First-principles data

compound & space group & system & theory & remark & result & observed \\
\hline
MnP-type PdGe & Pnma & (010) surface, 3.6 Å film & GGA-PBEsol & - & work function 4.8 eV & - \\
ordered Mg$_{0.5}$Zn$_{0.5}$SnO$_3$ & R3, no. 146 & Sn$_\text{Zn}^{0}$, supercell size: 40 atoms & GGA-PBE & doubtful: the result may have an error that comes from the set-up or the analysis & mean outward displacement of first-shell atoms from the defect site 0.196 Å & - \\
cuprite (Cu$_2$O) & - & (111)-oriented surface, 4.9 Å thin film & GGA-PBEsol & - & mean nearest-neighbour distance 1.823 Å; film thickness measured between the outermost atomic centers 3.932 Å; minimum interatomic distance 1.803 Å & - \\
YCuTe$_2$(11$\bar{2}$0) surface & P3m1, no. 156 & 8.6 Å thin film & GGA-PBEsol & - & electron affinity (EA) 3.6 eV & - \\
Mg$_4$AlSb(11$\bar{2}$0) surface & R$\bar{3}$m, no. 166 & 4.7 Å thin film & DFT-LDA & doubtful: it includes the strain energy of another functional's geometry & surface energy σ 0.6 J m⁻² & - \\
ordered ZnS$_{0.5}$Se$_{0.5}$(11$\bar{2}$0) surface & P3m1, no. 156 & 7.7 Å thin film & DFT-LDA & - & calculated E$_{gap}$ 2.3 eV & - \\
MgO & - & - & CHGNet 0.3.0 (machine-learned potential) & - & longitudinal wave velocity of the polycrystalline aggregate 8.161 km s⁻¹; transverse elastic wave velocity in the polycrystal 4.748 km s⁻¹; Debye temperature Θ$_D$ from the average sound velocity 736.9 K & longitudinal speed of sound 9.696 km/s (rock salt, 293 K, Hill average of single-crystal constants, resonance), transverse speed of sound 6.049 km/s (rock salt, 300 K, Hill average of single-crystal elastic constants, ultrasonic pulse), Debye temperature 945 K (300 K, from elastic constants) \\
Sr$_2$CuO$_4$(001) surface & I4/mmm, no. 139 & 18.1 Å thin film & DFT-LDA & doubtful & DOS within ~0.2 eV of E$_F$ 0.389 states/eV per atom & - \\
Hf2TiSi3C6 & Cm & - & PET-MAD-S 1.6+D3(BJ) (machine-learned potential) & - & formation energy from the elements -0.2 eV per atom & - \\
Ga$_3$As$_2$Sb(100) surface & Imm2, no. 44 & 6.2 Å thin film & GGA-PBEsol & - & electron affinity (EA) 4.8 eV & - \\
ZnGaAlO$_4$ & Imma, no. 74 & In$_\text{Zn}$, 1-in-4 replacement & mBJ & doubtful & total magnetic moment per cell 0.254 μB; highest spin moment of any atom 0.098 μB & - \\
ordered GeS$_{0.5}$Te$_{0.125}$Se$_{0.375}$ & Cm, no. 8 & - & revPBE & - & CBM effective mass 0.30 m0 & - \\
L12 CuAu$_3$(111) surface & - & 9.2 Å thin film & GGA-PBEsol & - & mean nearest-neighbour distance 2.744 Å; film thickness measured between the outermost atomic centers 6.930 Å; minimum interatomic distance 2.708 Å & - \\
HfNi$_2$GaAs(100) surface & I4mm, no. 107 & 7.6 Å thin film & GGA-PBEsol & - & work function 4.0 eV & - \\
ordered Hf$_{0.5}$Ti$_{0.5}$N(110) surface & P4/mmm, no. 123 & 4.4 Å thin film & GGA-PBE & - & work function 2.6 eV & - \\
ordered AlP$_{0.75}$As$_{0.25}$(11$\bar{2}$0) surface & R3m, no. 160 & 9.8 Å thin film & r²SCAN & doubtful: it includes the strain energy of another functional's geometry & surface energy σ 1.0 J m⁻² & - \\
TaNbO$_5$ & P2$_1$/m, no. 11 & V$_\text{O}^{0}$ (site 3 of 4), supercell size: 28 atoms & GGA-PBE & - & mean outward displacement of first-shell atoms from the defect site -0.006 Å; maximum host-atom displacement 0.440 Å & - \\
BaZnPF & P4/nmm, no. 129 & - & r²SCAN & - & calculated E$_{gap}$ 0.7 eV & - \\
TaNb4Ru5 & C2/m & (100) surface, 13.2 Å film & GGA-PBEsol & - & work function 4.0 eV & - \\
ordered Ge$_{0.625}$Si$_{0.375}$ & R3m, no. 160 & Ge$_\text{i}^{0}$, 32-atom simulation cell, Si-rich chemical potentials & r²SCAN & doubtful: it includes the strain energy of another functional's geometry & defect formation energy 4.1 eV & - \\
Li8S3O & Pm-3m & - & r²SCAN & - & calculated E$_{gap}$ 3.6 eV & - \\
ordered Na$_{0.75}$Li$_{0.25}$F & Pm$\bar{3}$m, no. 221 & - & r²SCAN & - & average volume per atom 11 Å³ per atom & - \\
TiMo$_5$(101) surface & P4/mmm, no. 123 & 9.0 Å thin film & DFT-LDA & - & work function 4.1 eV & - \\
InSbSe$_3$ & - & Se$_\text{Sb}^{0}$ in a sheet, vs. pure elements, 20 atoms/cell & GGA-PBEsol & - & defect formation energy 1.2 eV & - \\
InAs & - & (110)-oriented film, thickness ≈ 11 Å, P substituted for the outermost As & GGA-PBE & - & calculated lowest direct bandgap 0.683 eV & - \\
Cu$_6$SeS$_5$ & P3m1, no. 156 & V$_\text{Cu}^{0}$ (site 1 of 6), supercell size: 36 atoms & vdW-DF-cx & - & DOS within ~0.4 eV of E$_F$ 0.391 states/eV per atom & - \\
InSb$_3$Se$_2$STe$_3$ & - & 2D sheet & revPBE & doubtful: it includes the strain energy of another functional's geometry & mixing energy relative to isostructural InSb$_3$Se$_3$Te$_3$ and InSb$_3$S$_3$Te$_3$ sheets 2.459 meV per atom & - \\
Pt$_2$B(10$\bar{1}$0) surface & P6$_3$/mmc, no. 194 & 10.2 Å thin film & GGA-PBE & doubtful: the cells may differ in a second way, such as a distortion that only some of them made, so their differences needn't come from the stated change & surface energy σ 1.1 J m⁻² & - \\
CsAg$_4$Se$_3$ & P4/mmm, no. 123 & Br$_\text{Se}$ (4-fold site), 1-in-12 replacement & DFT-LDA & - & substitution energy E$_{sub}$ -1.3 eV & - \\
ordered In$_{0.5}$Ga$_{0.5}$As$_{0.5}$Sb$_{0.5}$ & Pmn2$_1$, no. 31 & - & optB88-vdW & - & formation energy from the elements -0.2 eV per atom & - \\
trigonal Te(0001) surface & - & 6.0 Å thin film & GGA-PBE & - & electron affinity (EA) 5.2 eV & Te (P3121): electron affinity 4.6 eV \\
ordered Hf$_{0.5}$Zr$_{0.5}$O$_2$ & I4$_1$/a, no. 88 & Y$_\text{Zr}$, 1-in-4 replacement & GGA-PBEsol & doubtful & total magnetic moment per cell 0.339 μB; highest spin moment of any atom 0.048 μB & - \\